Simulation summary

β-Ga2O3 (space group C2/m), Ca on Ga's site next to a vacancy of O, on the Ga site with 6 O neighbours at a mean 2.00 Å and the O site with 3 Ga neighbours at a mean 1.87 Å, net spin 1 μB at charge 0 and 0 μB at charge -1, in a metastable form at charge 0 | HSE06 hybrid DFT (remark: one charge is never the lowest (negative U); such energies were too low in their lab check) | Eem^vert (e⁻ capture, initial q = 0): 0.50 eV | Franck-Condon photoionization energy for electron release from charge -1: 3.28 eV
reaction Al(Me-amd)(CH3)2* → Al(Me-amd)(CH3)* + CH3* on Al-terminated Ni2Al3(10-11), Me-amd: N,N'-dimethylacetamidinate | harmonic transition-state theory on r²SCAN+rVV10//rev-vdW-DF2 (remark: the same calculation in rev-vdW-DF2 missed its lab check on barriers) | log10 of the forward rate constant in s⁻¹ at 200 °C: 7.3 | log10 of the forward rate constant in s⁻¹ at 300 °C: 8.2 | log10 of the forward rate constant in s⁻¹ at 400 °C: 8.9 | log10 of the backward rate constant in site⁻¹ s⁻¹ at 300 °C and unit coverages: 1.3 | log10 of the reaction probability per incident gas molecule at 300 °C: 0.0
ligand-transfer intermediate in the gas-phase reaction BBr3 + AlI3 → BBr2I + AlBrI2, total spin 0, having both the existing and the new bonds | PW6B95-D3(BJ)//ωB97X-D3(BJ) (remark: not checked against measurements) | ΔH(298 K) relative to separated reactants: -27.4 kJ mol⁻¹
polar o-Hf0.5Zr0.5O2 co-doped with cation-site La (3.12%) and anion-site F (1.56%), zero external stress, one special quasi-random Zr16Hf15LaO63F cell, domain-wall-free switching with interchange of the spacer and polar layers | r2SCAN meta-GGA (remark: not checked against measurements) | ΔE(reversed − initial), same dopant site occupancy: 14.1 meV per formula unit | half the switched polarization along c: 49.7 μC/cm²
molybdenum (Mo) (space group Im-3m), Hf randomly substituted for Mo, concentration of 3.0 per 100 host sites | DFT (PBEsol) | minimum interatomic distance r_min for Hf-Hf pairs: 2.81 angstrom | d_min(Hf–Mo): 2.71 angstrom | minimum interatomic distance r_min for Mo-Mo pairs: 2.61 angstrom
zincblende gallium(III) phosphide (space group F-43m), antisite Ga on the P sublattice (Ga_P), total magnetization (μB): 1 for q = -1, 0 for q = -2 | HISS (remark: such barriers missed their lab check, and real ones can be far lower) | Eb,n (classical, CC diagram, q = -1 before capture): 0.41 eV | Marcus barrier height for electron trapping at the defect with charge -1: 0.49 eV | Marcus barrier for hole capture in charge state -2: 0.91 eV
pristine amorphous Al2O3 surface, recoil ejection of O from the surface, PKA: O with 3 O–Al bonds to the surface, depth from topmost atom: 0.71 Å, direction: outward normal, cell: 1.11 nm², temperature: 0 K | r2SCAN meta-GGA (remark: a learned potential made the glass) | mean oxygen-aluminum bond length to the surface before the kick: 1.83 angstrom | Bader charge on the kicked O atom before the kick: -1.64 e | pre-recoil average Bader net charge of the aluminum atoms bonded to it: 2.48 e
bare m-ZrO2(001) surface, ordered monolayer of the amine C8H19N (R-NH2 → RNH2*, R = octyl) | rev-vdW-DF2 (remark: not checked against measurements; the surface may rebuild to a lower form; a small difference, which magnifies errors; at one density or more, includes a rearrangement of the surface) | energy change per molecule added on taking the packing density from 2.48 to 3.73 per nm² (negative if energy is released): -1.8 eV